Calculated properties

| compound | symmetry | case | method | remark | result |
|---|---|---|---|---|---|
| gaseous Te(NH2)(OtBu) | - | name: amido(tert-butoxo)tellurium | ωB97X-D3(BJ) | - | ZPVE 4.152 eV |
| decomposition of Al(C$_{2}$H$_{5}$)$_{3}$* to Al(C$_{2}$H$_{5}$)$_{2}$* + C$_{2}$H$_{5}$* on C$_{2}$H$_{5}$-covered Al/Rh-terminated RhAl(110) at 4.0 C$_{2}$H$_{5}$/nm² | - | in-plane cell area 1.01 nm² | optB88-vdW//rev-vdW-DF2 | the same calculation in rev-vdW-DF2 missed its lab check on clean surfaces' barriers; it may split as it lands; the barrier may be too high, as the path starts above the reactants' lowest state; the layer rearranges into a higher form than its reference, and a lower one may exist; the saddle is mainly another motion than the bond's breaking | activation energy from the adsorbed reactant 0.79 eV |
| Bi$_{3}$SbTe$_{6}$ | #166 | F-for-Te substitution (F$_{Te}$), chemically ordered alloy, 3a site, 6 Bi neighbors, mean bond length 3.26 Å | r2SCAN+rVV10 | - | net atomic charge of F from Bader analysis, defect charge state +1 -0.81 e; net atomic charge of F from Bader analysis, defect charge state -1 -0.82 e |
| 2% biaxially tensile-strained free-standing ML 2H-MoS$_{2}$ containing one P_S defect | - | - | HSE06 hybrid DFT | not checked against measurements | formation energy when neutral (from black P and α-S) 1.93 eV |
| water-induced Si–O bond scission in aqueous SiH$_{2}$(GeH$_{3}$)-OH (a molecular model of SiGe) | - | associative mechanism, in pure water, 3 extra water molecules treated explicitly | r2SCAN-D4/SMD//B3LYP-D4 | this method missed its lab check | Gibbs free energy of association of the separated reactants into the reactant complex at 25 °C 11.1 kJ/mol; ΔG(INT) vs. separated reactants (adduct, 25 °C) 77.8 kJ/mol; free energy of the product complex with respect to the isolated reactants at 25 °C 10.1 kJ/mol |
| 1L-HfSe$_{2}$ on polar 1L-Al$_{2}$Se$_{3}$ (α-In$_{2}$Se$_{3}$ type) | - | 1×1-on-1×1 heterostructure, misfit strain in the polar layer, its tetrahedral side in contact, its dipole directed toward HfSe$_{2}$ | optB86b-vdW | not checked against measurements; rough, as the gap is nearly or fully closed | VBM energy with the top-side vacuum level set to zero -5.154 eV; energy of the conduction band bottom with the top-side vacuum level set to zero -5.151 eV |
| ligand exchange Mo(N(CH$_{3}$)$_{2}$)4 + AlH$_{3}$ → MoH(N(CH$_{3}$)$_{2}$)3 + AlH$_{2}$(N(CH$_{3}$)$_{2}$) in the gas phase | - | - | ωB97X-D3(BJ) | - | d(Mo–H) of the new bond in the first product 1.69 Å; Mo–H Mayer bond order in the first product (new bond) 0.92; charge on Mo in the first product from Hirshfeld population analysis 0.62 e; new Al–N bond length in the second product 1.77 Å; Mayer bond order of the new Al-N bond in the second product 1.20; Hirshfeld charge on Al in the second product 0.49 e |
| cobalt disilicide | #225 | cleavage along a (111) plane doped with Sc at Co sites, CaF2-type structure, Sc areal density 2.05 nm⁻² or 1 per 4 in-plane primitive cells, neutral supercell, cut between layers spaced 1.53 Å, Si outermost on both faces | r2SCAN meta-GGA | - | decohesion stress at 0.25 Å opening without atomic relaxation 24.1 GPa; decohesion stress at 0.45 Å opening without atomic relaxation 28.0 GPa; decohesion stress at 0.65 Å opening without atomic relaxation 25.3 GPa; decohesion stress at 0.9 Å opening without atomic relaxation 19.2 GPa; decohesion stress at 1.4 Å opening without atomic relaxation 7.00 GPa; decohesion stress at 2.2 Å opening without atomic relaxation 2.05 GPa |
| bare Pt(111) | - | band of the symmetric Mo-Cl stretch of Cl bonded to Mo (one mode per cell) at the reacting site after the step MoO2Cl2 → MoOCl2* + O*, 1.1 nm² cell | rev-vdW-DF2 | the product may have lower forms | mean internuclear distance r of the bonds taking part in the stretch 2.280 Å |
| protonolysis reaction AlH(CH$_{3}$)$_{2}$(g) + CH$_{3}$CH$_{2}$OH(g) → Al(CH$_{3}$CH$_{2}$O)(CH$_{3}$)$_{2}$(g) + H$_{2}$(g) | - | - | ωB97X-D3(BJ) | - | entropy of activation at 298 K and 1 bar (singlet pathway, from separated reactants) -173.8 J/(mol K); zero-point vibrational energy contribution to the enthalpy of activation from separated reactants along the singlet path -1.4 kJ/mol |
| t-phase (P42/nmc) Hf$_{0.5}$Zr$_{0.5}$O$_{2}$ with Al and Ti dopants on 6.25% and 3.12% of the cation sites and compensating vacancies on 1.56% of the O sublattice | - | cell and ions relaxed to zero stress, single Zr$_{15}$Hf$_{14}$Al$_{2}$TiO$_{63}$ SQS cell | r2SCAN+rVV10 | this method missed its lab check; the tetragonal cell is distorted, and is tetragonal only on average | relative energy with respect to the ferroelectric Pca2_1 phase -11.0 meV per formula unit |
| gaseous AlMeBr | - | name: bromo(methyl)aluminium | binary-encounter-Bethe (BEB) theory on G0W0 levels//ωB97X-D3(BJ) | not checked against measurements | total ionisation cross section σ$_{ion}$ for 10 eV electrons 0.333 Å²; total ionisation cross section σ$_{ion}$ for 12 eV electrons 1.06 Å²; total ionisation cross section σ$_{ion}$ for 15 eV electrons 2.82 Å²; total ionisation cross section σ$_{ion}$ for 20 eV electrons 5.71 Å²; total ionisation cross section σ$_{ion}$ for 30 eV electrons 9.07 Å²; total ionisation cross section σ$_{ion}$ for 50 eV electrons 11.1 Å² |